Computed values

[r2SCAN+rVV10] WF₆ on fluorinated α-Al₂O₃(0001) (5.1 terminal and 5.1 bridging F per nm²), 0.73 intact molecules per nm²: adsorption-induced deformation energy of the surface = 0.66 eV, energy cost of distorting the adsorbate from its free geometry to its adsorbed geometry = 1.52 eV, E_int between the deformed adsorbate and surface = -2.90 eV, nonlocal dispersion component of E_ads = -0.32 eV